Simulation summary

Calculations on an As-on-S substitution (site 2 of 2) in Cd₃S₂Se (space group P3m1, trigonal) (sublattice concentration 1/8) with PBEsol0 (remark: doubtful) yield a calculated widest gap in the density of states around EF of 1.295 eV, a total spin moment ms of the cell of 0.000 μ_B and a highest spin magnetic moment among all atomic sites of 0.000 μ_B.